With r²SCAN, we obtain for RbBa₃Bi₄O₁₂ (space group R32) a density of 7.80 g/cm³, an energy above competing phases of 2 meV/atom, a cohesive energy of 4.33 eV/atom and a states at Fermi level of 0.10 per eV per atom.
With r²SCAN, we obtain for Rb2NaScF6 (space group Fm-3m) a density of 3.72 g/cm³, an energy above competing phases of -43 meV/atom and a cohesive energy of 4.78 eV/atom.
Calculations on CaPb₂F₆ (space group Immm) with PBEsol yield a density of 6.63 g/cm³.
Calculations on Bi4SnSe7 (space group P-3m1) with r2SCAN+rVV10 yield a density of 7.27 g/cm³, an energy above competing phases of 6 meV/atom and a cohesive energy of 3.15 eV/atom. Measurements on Bi4SnSe7 (trigonal) find a density of 7.324 g/cm³ (calculated from X-ray cell).
Calculations on LiHCl₂ (space group R-3m) with r²SCAN yield a density of 1.81 g/cm³, an energy above competing phases of 42 meV/atom and a cohesive energy of 2.91 eV/atom.
With PBEsol, we obtain for CaRe₂Si₂ (space group I4/mmm) a density of 9.16 g/cm³ and a states at Fermi level of 0.63 per eV per atom.
With optB86b-vdW, we obtain for hexachloroethane (space group R-3) a density of 2.24 g/cm³ and an energy above competing phases of -5 meV/atom.
Calculations on Ga₂HfS₄Cl₂ (space group P-3m1) with r2SCAN+rVV10 yield a density of 4.11 g/cm³ and a cohesive energy of 4.39 eV/atom.
With r²SCAN, we obtain for Ti₂CH (space group R-3m) a density of 4.55 g/cm³, an energy above competing phases of 39 meV/atom, a cohesive energy of 5.60 eV/atom and a states at Fermi level of 0.56 per eV per atom.
With r²SCAN, we obtain for InSn (space group Pmmm) a density of 7.14 g/cm³, a cohesive energy of 2.76 eV/atom and a states at Fermi level of 0.56 per eV per atom.
With r²SCAN, we obtain for K₇Sr₂P (space group P-3m1) a density of 1.25 g/cm³, an energy above competing phases of 22 meV/atom, a cohesive energy of 1.59 eV/atom and a states at Fermi level of 0.63 per eV per atom.
With r²SCAN, we obtain for ZnBeCl₄ (space group I-4) a density of 2.56 g/cm³, an energy above competing phases of 1 meV/atom and a cohesive energy of 3.26 eV/atom.